Calculated properties

With GGA-PBEsol, we obtain for disorder due to antisite defects in tetragonal Al4Ca [I4/mmm] (long-range order parameter S = 0.75, with 1 fully ordered and 0 fully disordered) (remark: the lattice partly rebuilt itself on relaxing; a cell changed shape, which a film might not allow) a volumetric mass density of 2.35 g/cm^3 and a volume dilatation referred to a perfect lattice of as many sites (uncertain by no less than 0.5 percentage points) of 0.9 %. Calculations on solid Rh(cod)(C5H6B) (C5H6B has SMILES B1C=CC=C[CH-]1) (molecular solid, space group P21/c, 4 f.u. per primitive cell, ordered approximation to the disordered crystal) with rev-vdW-DF2 (remark: the crystal's bond lengths may be wrong, to judge by measurements) yield a dens. of 1.696 g/cm^3 and a unit-cell length along the unique axis of 13.137 Å. Calculations on antisite disorder in Ta2Si [I4/mcm] (long-range order parameter 0.74, where 1 is ordered and 0 random) with GGA-PBEsol yield a volumetric mass density of 13.4 g/cm^3 and a volume dilatation referred to a perfect lattice of as many sites (uncertain by no less than 0.5 percentage points) of 2.2 %. Calculations on non-crystalline Ti60Ni40 (NM calculation) with PBEsol on rescaled r2SCAN cells (remark: not checked against measurements; a learned potential made the glass) yield a mass-to-volume ratio of 6.19 g/cm^3. With GGA-PBEsol, we obtain for randomly distributed C interstitials in cubic CoSi [P2_13] (3.1 defects per 100 lattice sites) (remark: the interstitials may not be on their most stable site) a volumetric mass density of 6.74 g/cm^3 and a volume dilatation referred to a perfect lattice of as many sites (uncertain by no less than 0.5 percentage points) of 2.5 %. Calculations on randomly placed interstitial B atoms in W [Im-3m] (3.0 per 100 lattice sites) with GGA-PBEsol yield a volumetric mass density of 19.3 g/cm^3 and a volume dilatation referred to a perfect lattice of as many sites (uncertain by no less than 0.5 percentage points) of 1.8 %. With r2SCAN+rVV10, we obtain for the tetragonal polymorph of HfO2 (P42/nmc) (in-plane lattice fixed to the polar phase's (011) plane at -1% biaxial strain, most stable orientation of this phase) (remark: the tetragonal cell is distorted, and is tetragonal only on average) a crystallographic density of 10.416 g/cm^3 and an ω_eff of the polar phonons of 276 cm⁻¹. Calculations on m-phase ZrO2 (P21/c) with a silicon content of 6.25% of all cations (film constrained in plane to the (111) net of the polar phase, biaxially strained by +2%, own lowest-energy orientation, alloy modeled by one Zr30Si2O64 SQS) with r2SCAN+rVV10 yield a crystallographic density of 5.830 g/cm^3 and an ω_eff of the polar phonons of 344 cm⁻¹.